Computed values

When NaLi₂Fe₃O₆ (C2/m) is calculated with HSE06 hybrid DFT, the magnetic moment is 1.25 μB per atom.
When Sc₃AlO₆ (P3̄m1) is calculated with HSE06 hybrid DFT, the theoretical band gap E_g is 4.65 eV.